Calculated properties

HSE06 run on ordered In0.125Al0.125Ga0.75Sb in Pm, middle pair finished: computed maximum gap around the Fermi energy = 0.770 eV, computed energy gap between occupied and unoccupied states = 0.770 eV, E_int of the pair (< 0 for attraction) = 0.006 eV
r²SCAN run on Na2NiO4Pb in P2/m, F_O (next to 3 Na, 2 Ni and 1 Pb), 6.25% F finished: computed maximum gap around the Fermi energy = 0.220 eV, computed energy gap between occupied and unoccupied states = 0.000 eV
EV93 run on Pt4Sb4Zr3 in I-42m, Va_Zr^{0} (site 1 of 2), 33-atom cell finished: computed maximum gap around the Fermi energy = 0.580 eV, computed energy gap between occupied and unoccupied states = 0.000 eV
WC run on C4Si3Ti in P3m1, P_C (site 4 of 8), 12.5% P finished: computed maximum gap around the Fermi energy = 0.474 eV, computed energy gap between occupied and unoccupied states = 0.000 eV